CuRhTe₂ [#164], (011̄2) slab by r2SCAN -> surface energy 0.49 J/m²
ordered In₀.₂₅Ga₀.₇₅N [#31], (230) slab by r2SCAN -> surface energy 1.79 J/m²
Ag₂Cd₂GaAsSe₆ [#8], (021) slab by r2SCAN (remark: perhaps lowered by a distortion) -> surface energy 0.30 J/m²
MgBeSi₂C₃ [#194], (0001) slab by r2SCAN -> surface energy 1.99 J/m²